Computed values

Task: estimate the r²SCAN result for orthorhombic Ag₂Se in Cmce.
Answer: energy of formation -0.09 eV per atom
In experiments on Ag2Se (P212121), the formation enthalpy is -38 kJ/mol (298 K).

Q: What does r2SCAN+U+rVV10 give for tetragonal CsVO₂ in I4̄2d?
A: The energy of formation is -2.14 eV per atom.

Task: estimate the r2SCAN+U+rVV10 result for triclinic KMnF₄ in P1̄.
Answer: energy of formation -2.90 eV per atom

Q: What does HSEsol give for Tl2PtCl6 in Fm-3m?
A: The energy of formation is -0.89 eV per atom.